Computed values

compound & case & theory & remark & Q$_{Bader}$ of O (ground state) [e] & final-state partial charge on O from Bader analysis, including the charge of the core hole [e] \\
\hline
amorphous HfO2 with 6.7 F per nm² & surface O atom (bonded to 3 Hf, and to Ga of the adsorbate; 3.2 Å below the adsorbate-free surface's top heavy atom) beside intact adsorbed GaMe3, coverage 0.84 per nm² & r2SCAN on r2SCAN+rVV10 geometries & one small patch, and a learned potential made the glass; the surface is metastable, as it has a lower form & -1.35 & -0.83 \\